Simulation summary

Calculations on KU2Se6 in Immm, No. 71 with r²SCAN+rVV10 yield a daylight through a 10 nm film of 55 %.

With r²SCAN, we obtain for WRu2Ir in Amm2, No. 38 a field gradient Vzz (Ir) of -9.87 ×10²¹ V/m², a field gradient's asymmetry (Ir) of 0.18, a quadrupole coupling size (Ir) of 195 MHz and a highest NQR line (Ir) of 97.9 MHz.

Calculations on amorphous gallium-selenium (13 at.% Ga and 87 at.% Se) with r²SCAN yield a static dielectric constant of 11.309.

Calculations on La3In5O12 in Ia-3d (at 300 K) with r²SCAN yield a lattice thermal conductivity of 4.6 W/(m K), an isotopically pure lattice thermal conductivity of 4.6 W/(m K), a lattice thermal conductivity in 100 nm grains of 2.6 W/(m K), a lattice thermal diffusivity of 2.0 mm²/s, an isochoric heat capacity of 2.28 MJ/(m³ K) and a heat capacity weighted anharmonic linewidth percent of frequency of 2.5.

With r²SCAN, we obtain for KBa2Os3O12 in R-3m a field gradient Vzz (Os) of -16.5 ×10²¹ V/m², a field gradient's asymmetry (Os) of 0.10, a quadrupole coupling size (Os) of 343 MHz and a highest NQR line (Os) of 172 MHz.

With r²SCAN, we obtain for Ag5Au2Zn4 in C2/m, No. 12 a field gradient Vzz (Au) of -6.22 ×10²¹ V/m², a field gradient's asymmetry (Au) of 0.30, a quadrupole coupling size (Au) of 82.2 MHz and a highest NQR line (Au) of 41.7 MHz.

With HSE06, we obtain for a Si-on-O antisite defect (SiO) in a-Si4N2O5 (remark: this method missed its lab check in oxides; a learned potential made the glass; HSE06 spreads holes too much in silica) a standard deviation over sites of the vertical level above valence band (charge +2 to +1) of 0.55 eV, a standard deviation over sites of the vertical level above valence band (charge +1 to 0) of 0.43 eV, a standard deviation over sites of the vertical level above valence band (charge 0 to +1) of 0.68 eV, a standard deviation over sites of the vertical level above valence band (charge -1 to 0) of 0.54 eV and a standard deviation over sites of the vertical level above valence band (charge -2 to -1) of 0.64 eV.

With r²SCAN, we obtain for LaPtZn2Al in Imm2 a field gradient Vzz (Pt) of -9.04 ×10²¹ V/m² and a field gradient's asymmetry (Pt) of 0.79.

Calculations on KBe2B3O7 in C2/c, No. 15 (for T = 600 K) with r²SCAN yield a lattice thermal conductivity (a) of 3.5 W/(m K), a lattice thermal conductivity (b) of 3.3 W/(m K) and a lattice thermal conductivity (c) of 1.8 W/(m K).

Calculations on Y(SeO4)F in C2/m (at 300 K) with r²SCAN yield a four phonon percent of heat carrying phonons scattering of 19 and a tunnelling percent of conductivity of 11.

Calculations on the 197Au Mössbauer resonance in Y6Pd5Au in Immm, No. 71 with r²SCAN yield a quadrupole splitting (Au) of -0.07 mm/s.

Calculations on tetragonal CaO2 (001) covered by tetragonal Ba4Sb2O (001) with r²SCAN+rVV10 with HSE06 band edges (remark: this method missed its lab check) yield a conduction offset (film less substrate) of -0.65 eV.

Calculations on rhombohedral Sb2TeSe2 (0001) covered by tetragonal Cu2S (102) with r²SCAN+rVV10 with HSE06 band edges (remark: this method missed its lab check) yield a valence offset (film less substrate) of 0.11 eV and a conduction offset (film less substrate) of 1.10 eV.

With r²SCAN with HSE06 band edges, we obtain for F on O's site in LaNbO4 in I41/a (in the growth that favours it most) (remark: further charges may be stable) a formation energy with Fermi level in mid gap of -0.18 eV.

Calculations on hole carriers in CaBi2Te4 in R-3m, No. 166 with r²SCAN with spin–orbit coupling (remark: The undoped crystal's own electrons and holes change the coefficient by 10 μV/K or more up to 10¹⁸ per cm³ at 300 K, up to 10¹⁹ at 600 K and up to 10²⁰ at 900 K, and the second set's often at heavier doping and lower temperature too. Those values, of which some even have their sign reversed, hang on the gap, and on giving electrons and holes the same relaxation time. r2SCAN usually makes a gap too narrow. HSE06 gives these bands a gap of 0.16 eV) yield a highest power factor over relaxation time (900 K) of 13 ×10¹⁰ W/(m K² s).

Calculations on FeCoAs in P-62m, No. 189 with r²SCAN with spin–orbit coupling yield a magnetic anisotropy constant of -0.063 MJ/m³ and a magnetic anisotropy energy of -0.015 meV per magnetic atom.

With r²SCAN+rVV10, we obtain for NbS4I in C2/c, No. 15 a quadrupole coupling size (I) of 1480 MHz and a highest NQR line (I) of 441 MHz.

With r²SCAN, we obtain for Ba5Ag2Sn in I4/mcm a plasma frequency of 1.60 eV, a rms Fermi velocity of 2.39 ×10⁵ m/s, a resistivity times mean free path of 49.6 ×10⁻¹⁶ Ω m², a lowest plasma frequency of 1.37 eV, a highest plasma frequency of 1.70 eV and a resistivity times mean free path along best axis of 45.3 ×10⁻¹⁶ Ω m².

With r²SCAN, we obtain for the 193Ir Mössbauer spectrum of Y2RuIrAl in Imm2 a quadrupole splitting (Ir) of -6.56 mm/s, a field gradient Vzz (Ir) of -41.2 ×10²¹ V/m² and a field gradient's asymmetry (Ir) of 0.45.

Calculations on NaNiIO6 in P312, No. 149 with r²SCAN yield a rms displacement along one axis at 0 K (Na) of 0.067 Å, a rms displacement along one axis at 0 K (Ni) of 0.035 Å, a rms displacement along one axis at 0 K (I) of 0.030 Å and a rms displacement along one axis at 0 K (O) of 0.054 Å.

With r²SCAN, we obtain for matlockite-type samarium oxide chloride a strongest Raman line percent of area of 34.

Calculations on B2 TaW with r²SCAN yield a lowest plasmon of 21.59 eV.

With r²SCAN, we obtain for Fe5NiPt2 in Pbam, No. 55 a field gradient's asymmetry (Ni) of 0.03, a field gradient Vzz (Pt) of -2.49 ×10²¹ V/m² and a field gradient's asymmetry (Pt) of 0.33.

With r²SCAN, we obtain for β-copper(II) pyrovanadate (Cu2V2O7) a vibrational entropy (50 K) of 19 J/(mol K), a vibrational entropy (200 K) of 152 J/(mol K) and a vibrational entropy (600 K) of 385 J/(mol K).